First-principles data

Within r²SCAN, Rh5Ga2Al (space group Pbam) is found to have a Drude plasma energy ħΩ_p of 2.81 eV, an rms electron group velocity at EF of 2.66 ×10⁵ m/s, a resistivity–mean free path product (ρλ) of 17.9 ×10⁻¹⁶ Ω m², a smallest intraband plasma frequency of 2.14 eV, a max. plasma freq. of 3.31 eV and a ρλ product along the best axis of 13.6 ×10⁻¹⁶ Ω m².
S3ScTi (space group C2/m, No. 12) was studied in r²SCAN, where its Sc 3d electron count per atom (filled states) equals 1.7, its Ti 3d electron count per atom (filled states) equals 2.7, its mean energy of the filled titanium 3d states measured from the Fermi level equals -3.25 eV, its S 3p electron count per atom (filled states) equals 4.7 and its mean energy of the filled sulfur 3p states measured from the Fermi level equals -3.92 eV.